DFT results

YZr₂Ga, (110)-cut slab, about 8 Å thick, orientation given in the ordered crystal's axes, with titanium in place of the outermost zirconium by PBEsol -> WF 3.35 eV
YbZnSn, (112̄0)-cut slab, thickness ≈ 9 Å, Pb substituted for the outermost Sn by HSE06 -> WF 3.74 eV
Ti2In2N (space group R-3m), (11-20) surface, 9.4 Å film by PBEsol -> WF 3.71 eV
Nb₂WRuO₈ (010) surface (space group #65), film thickness 6.9 Å by HSE06 -> WF 4.84 eV
V₄Cr₃ (010) surface (space group #8), film thickness 5.8 Å by r2SCAN -> WF 4.03 eV
YCuBC (100) surface (space group #129), film thickness 8.9 Å by LDA -> WF 3.93 eV
Mg₂PdAu₈ (001) surface (space group #12), film thickness 12.4 Å by r2SCAN -> WF 4.75 eV
Co₃PtPd (112̄0) surface (space group #160), film thickness 5.3 Å by LDA -> WF 4.83 eV